Simulation summary

* bare cobalt(0001) versus amorphous SiO2, OH coverage 4.1 nm⁻², initial uptake of bis(ethylbenzene)molybdenum with no inhibitor, precursor at 10 Pa: transition-state theory on r2SCAN+rVV10 (no better than guessing on published processes) (remark: this method missed its lab check on sticking probabilities; first steps on ideal surfaces, not a film's selectivity; one patch of a glass that a learned potential made; the limits are for a further step that takes 1 s or no time; the slab has a lower form; this approach missed its lab check on selectivity; uptake on Co(0001) may be too high; uptake on SiO2 is rough) minimum log10 ratio of the uptake rate on Co(0001) to that on SiO2 at 150 °C 5.9, minimum log10 ratio of the uptake rate on Co(0001) to that on SiO2 at 250 °C 5.9, minimum log10 ratio of the uptake rate on Co(0001) to that on SiO2 at 350 °C 5.9, upper end of the range of log10(rate on Co(0001) / rate on SiO2) for uptake at 150 °C 7.4, upper end of the range of log10(rate on Co(0001) / rate on SiO2) for uptake at 250 °C 9.7, upper end of the range of log10(rate on Co(0001) / rate on SiO2) for uptake at 350 °C 11.3